Simulation summary

With harmonic transition-state theory on rev-vdW-DF2, we obtain for loss of one H atom from adsorbed SiHCl$_2$ to the surface, forming SiCl$_2$* and H*, on Si-terminated WSi$_2$(112) in the tetragonal phase (remark: this method missed its lab check on barriers) a lg(k$_{fwd}$/s⁻¹) at 200 °C of 6.8, a lg(k$_{fwd}$/s⁻¹) at 300 °C of 7.7, a lg(k$_{fwd}$/s⁻¹) at 400 °C of 8.4 and a 300 °C reverse rate constant per site at unit coverages, log10(k/s⁻¹) of 5.1.
With rev-vdW-DF2, we obtain for Si$_2$H$_6$* dissociation to SiH$_3$SiH$_2$* and H* on the Ni/Si-terminated NiSi(111) surface with 2.6 preadsorbed Si atoms per nm² (surface cell area 1.16 nm²) (remark: this method missed its lab check on clean surfaces' barriers; it binds differently on the clean surface; the clean surface's value is doubtful) a difference in gas-referenced transition-state energy between the covered and clean surfaces (covered − clean) of 0.32 eV.